Simulation summary

Within PBEsol, the H_Sb defect in cubic GaSb (net charge -2, off-centre H in the optimised geometry, akin to an interstitial with an adjacent vacancy) (remark: from a small supercell, whose images affect the defect strongly; the host's gap nearly or wholly closes in this functional; rough, as an atom is too loosely held to be harmonic) is found to have an on-site force constant of H along the softest direction of 0.7 eV/Å², an on-site IFC of H (intermediate axis) of 1.5 eV/Å² and an on-site force constant of H along the stiffest direction of 9.5 eV/Å².
Within r²SCAN, the H_i defect in cubic GaAs (defect charge of +1) (remark: rough, as an atom is too loosely held to be harmonic) is found to have an on-site force constant of H along the softest direction of 0.5 eV/Å², an on-site IFC of H (intermediate axis) of 0.5 eV/Å² and an on-site force constant of H along the stiffest direction of 16.2 eV/Å².